Simulation summary

| Compound | Symmetry | Case | Theory | Remark | Result |
|---|---|---|---|---|---|
| tetragonal LaTi<sub>2</sub>Ir<sub>2</sub> | I4/mmm | neutral vacant lanthanum site (VLa), 25-atom cell, from the pure elements | hybrid DFT (HSE06) | doubtful: it includes the strain energy of another functional's geometry | E<sub>f</sub> 4.18 eV |
| (110)-oriented cubic HfPdAgIn surface | F-43m | 7.0 Å film | MGGAC | doubtful | D(E) averaged from about 0.2 eV below to about 0.2 eV above E<sub>F</sub> 0.767 states/eV per atom |
| tetragonal Y<sub>4</sub>AgZn | P4/mmm | neutral yttrium-on-zinc antisite defect (YZn), 24-atom cell, from the pure elements | PET-MAD-S 1.6 (machine-learned potential) | doubtful | E<sub>f</sub> 1.76 eV |
| rhombohedral Sc<sub>8</sub>C<sub>3</sub>Se<sub>3</sub>O | R-3m | boron substitutional on carbon (BC), 1 in 6 | DFT (LDA) | doubtful: it includes the strain energy of another functional's geometry | substitution energy E<sub>sub</sub> 1.19 eV |
| hexagonal Ta<sub>2</sub>N | P-31m | vanadium substitutional on tantalum, 1 in 18 | PET-OMAD-S (machine-learned potential) | - | substitution energy E<sub>sub</sub> 0.17 eV |
| (110)-oriented tetragonal Fe<sub>3</sub>CoPt<sub>4</sub> surface | P4/mmm | 5.7 Å film | HISS | doubtful: it includes the strain energy of another functional's geometry | surface formation energy 1.89 J m⁻² |
| (101)-oriented tetragonal K<sub>2</sub>OsO<sub>2</sub>Cl<sub>4</sub> surface | I4/mmm | 5.4 Å film | DFT (LDA) | - | conduction band minimum below the vacuum level 4.51 eV |
| Hf7TiC8 | C2/m | - | BEEF-vdW | doubtful: it includes the strain energy of another functional's geometry | E<sub>f</sub> -0.97 eV per atom |
| hexagonal Ta<sub>3</sub>S<sub>4</sub> | P6<sub>3</sub>/m | selenium substitutional on sulfur (SeS) (6-fold site), 1 in 16 | DFT (PBEsol) | - | D(E) averaged from about 0.4 eV below to about 0.4 eV above E<sub>F</sub> 0.362 states/eV per atom |
| (100)-oriented tetragonal Pd<sub>2</sub>CuAl surface | I4/mmm | 10.0 Å film | DFT (r2SCAN) | - | vacuum work function 4.58 eV |
| Sr2Ni4GeSi | P-3m1 | (10-10) surface, 10.5 Å film | hybrid DFT (HSE06) | doubtful | D(E) averaged from about 0.2 eV below to about 0.2 eV above E<sub>F</sub> 0.392 states/eV per atom |
| triclinic Sn<sub>2</sub>Si<sub>5</sub>Ge<sub>7</sub> | P1 | carbon substitutional on germanium (CGe) (site 2 of 7), 1 in 14 | DFT (LDA) | doubtful: it includes the strain energy of another functional's geometry | substitution energy E<sub>sub</sub> 1.45 eV |
| ScIn2Ga3N6 | Cm | neutral In-on-Ga antisite (site 1 of 3), 36-atom cell | DFT (r2SCAN) | - | average displacement of first-nearest-neighbor atoms away from the defect site 0.159 Å; maximum host-atom displacement Δr<sub>max</sub> 0.166 Å |
| MgNb2Rh3 | P4/mmm | (110) surface, 4.1 Å film | HISS | doubtful | D(E) averaged from about 0.2 eV below to about 0.2 eV above E<sub>F</sub> 0.559 states/eV per atom |
| orthorhombic ordered W<sub>0.5</sub>Mo<sub>0.5</sub>Se<sub>0.5</sub>Te<sub>1.5</sub> | Pmn2<sub>1</sub> | 2D slab, 2 layers | SCAN | - | directionally averaged hole effective mass (harmonic mean) 0.549 m_0 |
| trigonal YScN<sub>2</sub> | P-3m1 | neutral vacant yttrium site (VY) (site 1 of 2), 48-atom cell | DFT (r2SCAN) | doubtful: the moment doesn't fit the electron count, so bands are partly filled on this k-mesh | M<sub>tot</sub> per cell 2.625 Bohr magnetons; max. atomic spin moment m<sub>s</sub> 0.347 Bohr magnetons |